Computed values

According to r2SCAN, Ru-segregated W(001)/TiN(001) coincidence interface (one solute per 0.80 nm² of interface, lattice-matched at 8:9 surface cells with a 45° twist, mismatch strain of -0.2% and -0.2% taken up by TiN) (remark: not checked against measurements; an idealized interface, with no sites tried inside the TiN) has an E_seg^FS, solute from a bulk substitutional site in W to the TiN fracture surface (negative = binding) of 2.11 eV.